Computed values

elemental silicon, Fe_i-In_Si complex, charge 0, spin 3/2, about C2v symmetry, nucleus: Si with 4 Si at 2.35 to 2.36 Å, 4.57 Å from the atom with the most spin, mean of 2 alike
functional: PBEsol on HSE06 geometries
net spin on the atom (in its Voronoi cell): 0.005 electrons

4H-carborundum [P63mc], O_i-Cl_C complex, 4H polytype, charge 0, spin 1/2, on the quasi-cubic site of C, about Cs symmetry, nucleus: Si with 4 C at 1.90 to 1.91 Å, 3.38 Å from the atom with the most spin
functional: HSE06
net spin on the atom (in its Voronoi cell): 0.017 electrons
net s spin on the atom (in its PAW sphere): 0.006 electrons
net p spin on the atom (in its PAW sphere): 0.007 electrons
net d spin on the atom (in its PAW sphere): 0.001 electrons